Calculated properties

Task: estimate the r²SCAN result for orthorhombic Al1 Ta1 (space group Cmmm, #65).
Answer: electronic density of states N(E_F) with SO coupling 0.31 per eV per atom and E_coh with spin-orbit coupling 5.83 eV atom⁻¹

Task: estimate the r2SCAN+rVV10 result for rhombohedral NaCmTe2 (space group R-3m, #166).
Answer: enthalpy of formation -1.5 eV atom⁻¹

Q: What does r²SCAN give for monoclinic O10 P3 Sn2 (space group P2_1/m, #11)?
A: The electronic density of states N(E_F) with SO coupling is 0.12 per eV per atom.

Task: estimate the HSE result for trigonal Cl6 Pd1 Sc1 Tl1 (space group P312, #149).
Answer: computed min. direct gap 2.48 eV

Q: What does r²SCAN give for orthorhombic Ba2 In5 Pt3 (space group Ibam, #72)?
A: The enthalpy of formation is -0.7 eV atom⁻¹.

Q: What does r²SCAN give for hexagonal In1 Pd6 Sb1 (space group P-6m2, #187)?
A: The electronic density of states N(E_F) with SO coupling is 0.35 per eV per atom.

Q: What does r²SCAN give for tetragonal Ir1 Ta4 (space group I4/m, #87)?
A: The average Bader volume per Ta atom is 16.0 Å³ and the average Bader volume per Ir atom is 21.6 Å³.

Q: What does r2SCAN+rVV10 shifted to the HSE06 gap give for rhombohedral Br6 Na2 Pb1 Sr1 (space group R3, #146)?
A: The long-wavelength refractive index is 1.85, the electronic contribution to the dielectric constant is 3.44, the 589 nm refractive index is 1.91, the long-wavelength Δn is 0.019, the birefringence (λ = 589 nm) is 0.021 and the constringence is 22.